Simulation summary

adsorbed Hf(HI)(NH)I3 on Hf/N-terminated HfN(100) by rev-vdW-DF2 (remark: the program warned about an electronic state; some starts fell apart, so it may be short-lived) → hafnium–nitrogen bond length in the adsorbate 1.98 Å, nitrogen–hydrogen bond length in the adsorbate 1.02 Å